{"compound": "Ca3Pd9B2Sn", "space_group": "P-3m1", "system": "Cd substituting for Ca (12-fold site), 1 in 6", "method": "GGA-PBEsol", "D(E) averaged from about 0.4 eV below to about 0.4 eV above E_F [states/eV per atom]": 0.333}
{"compound": "V3Co7", "space_group": "C2/m", "system": "Ta substituting for V (next to 12 Co), 1 in 9", "method": "GGA-PBEsol", "D(E) averaged from about 0.4 eV below to about 0.4 eV above E_F [states/eV per atom]": 1.003}
{"compound": "Ag₂GeSn₃Te₆", "space_group": "P-1", "system": "neutral antisite Ge on the Te sublattice (next to 2 Ag, 1 Ge and 3 Sn), 36-atom host supercell", "method": "GGA-PBEsol", "D(E) averaged from about 0.4 eV below to about 0.4 eV above E_F [states/eV per atom]": 0.375}
{"compound": "Pd3NiGe4", "space_group": "Pm", "system": "neutral Pd vacancy (site 2 of 3), 32-atom cell", "method": "r²SCAN", "D(E) averaged from about 0.4 eV below to about 0.4 eV above E_F [states/eV per atom]": 0.295}
{"compound": "BaOsO3", "space_group": "Pm-3m", "method": "rMS-RPBEl", "D(E) averaged from about 0.4 eV below to about 0.4 eV above E_F [states/eV per atom]": 0.569, "spin polarization near E_F [%]": -5.30, "maximum spin magnetic moment on a single atom [μ_B]": 0.733}
{"compound": "GaHf₄Pd", "space_group": "P4/mcc", "system": "substitutional Cd impurity at the Pd site, 1/4 substitution", "method": "GGA-PBEsol", "D(E) averaged from about 0.4 eV below to about 0.4 eV above E_F [states/eV per atom]": 1.058}
{"compound": "CuHfInNi", "space_group": "F-43m", "system": "substitutional Sc impurity at the Hf site, 1/8 substitution", "method": "BLYP", "remark": "doubtful: the average over energy may be far from the value at the Fermi level itself, and can even change the other way", "D(E) averaged from about 0.4 eV below to about 0.4 eV above E_F [states/eV per atom]": 0.476}
{"compound": "Pd₁₂Sc₃Zr", "space_group": "P4/mmm", "system": "neutral antisite Zr on the Pd sublattice (site 2 of 5), 32-atom host supercell", "method": "GGA-PBEsol", "D(E) averaged from about 0.4 eV below to about 0.4 eV above E_F [states/eV per atom]": 0.509}
{"compound": "Co2Ag3Cu2", "space_group": "Cm", "method": "SCAN+rVV10", "remark": "doubtful: the cells may be in different spin or electronic states, so their differences needn't come from the stated change", "D(E) averaged from about 0.4 eV below to about 0.4 eV above E_F [states/eV per atom]": 0.442, "spin polarization near E_F [%]": -35.09, "maximum spin magnetic moment on a single atom [μ_B]": 1.786}
{"compound": "PbTa₁₅W₁₆", "space_group": "I4mm", "method": "HSE", "D(E) averaged from about 0.4 eV below to about 0.4 eV above E_F [states/eV per atom]": 0.572}
{"compound": "AlNbRu₂", "space_group": "Fm-3m", "method": "BEEF-vdW", "D(E) averaged from about 0.4 eV below to about 0.4 eV above E_F [states/eV per atom]": 0.119}
{"compound": "Ru10CuRh5Pt4", "space_group": "P3m1", "system": "far pair", "method": "GGA-PBEsol", "D(E) averaged from about 0.4 eV below to about 0.4 eV above E_F [states/eV per atom]": 1.119, "pair binding energy (negative = bound) [eV]": 0.000}